DFT results

Calculations on PdNi [Pm-3m, no. 221] with DFT (PBE) yield a net magnetization of 0.52 μ_B/atom. Calculations on SrMnBi2 [I-4m2, no. 119] (uniaxial strain ∥ [110]: +0.75%) with DFT (r2SCAN) yield a net magnetization of 0.00 μ_B/atom. Calculations on MnCoAs4 [P2/m, no. 10] (biaxially strained by -2% in the (001) plane) with DFT (PBEsol) yield a net magnetization of 0.13 μ_B/atom. With PBE+U, we obtain for Mn3P4O6F6 [I-43m] a net magnetization of 0.26 μ_B/atom. Calculations on Mn3FeGe4 [R3, no. 146] with LAK yield a net magnetization of 1.21 μ_B/atom. Calculations on Mo2Co2Ni [I4/mmm, no. 139] with DFT-LDA yield a net magnetization of 0.47 μ_B/atom. With DFT (PBE), we obtain for HfV2O6 [C222, no. 21] (biaxially strained by -3% in the (100) plane, cell otherwise fixed) a net magnetization of 0.22 μ_B/atom. With DFT (PBEsol), we obtain for Gd2GaAlO6 [R3, no. 146] a net magnetization of 1.40 μ_B/atom.